At the G0W0@ωB97X-D3(BJ)//ωB97X-D3(BJ) level, gaseous Zr(OMe)4(NH3) (name: amminetetramethoxozirconium) (remark: not checked against measurements) shows a binding energy of occupied level 13 counted down from the HOMO, degenerate levels counted once of 21.3 eV, a binding energy of occupied level 14 counted down from the HOMO, degenerate levels counted once of 28.4 eV, a binding energy of occupied level 15 counted down from the HOMO, degenerate levels counted once of 29.1 eV, a binding energy of occupied level 16 counted down from the HOMO, degenerate levels counted once of 29.6 eV and a binding energy of occupied level 17 counted down from the HOMO, degenerate levels counted once of 36.6 eV.

At the G0W0@ωB97X-D3(BJ)//ωB97X-D3(BJ) level, gaseous TaF3(OH) (name: trifluoro(hydroxo)tantalum) (remark: not checked against measurements) shows a binding energy of occupied level 13 counted down from the HOMO, degenerate levels counted once of 36.5 eV.

At the G0W0@ωB97X-D3(BJ)//ωB97X-D3(BJ) level, gaseous GeCl3(NSi2H6) (name: trichloro(disilylamino)germane) shows a binding energy of occupied level 13 counted down from the HOMO, degenerate levels counted once of 17.2 eV, a binding energy of occupied level 14 counted down from the HOMO, degenerate levels counted once of 18.9 eV and a binding energy of occupied level 15 counted down from the HOMO, degenerate levels counted once of 18.9 eV.

According to G0W0@ωB97X-D3(BJ)//ωB97X-D3(BJ), gaseous MoCl4(OMe) (name: tetrachloro(methoxo)molybdenum) (remark: not checked against measurements) has a binding energy of occupied level 13 counted down from the HOMO, degenerate levels counted once of 14.0 eV, a binding energy of occupied level 14 counted down from the HOMO, degenerate levels counted once of 14.4 eV, a binding energy of occupied level 15 counted down from the HOMO, degenerate levels counted once of 17.3 eV, a binding energy of occupied level 16 counted down from the HOMO, degenerate levels counted once of 17.8 eV, a binding energy of occupied level 17 counted down from the HOMO, degenerate levels counted once of 23.8 eV and a binding energy of occupied level 18 counted down from the HOMO, degenerate levels counted once of 24.3 eV.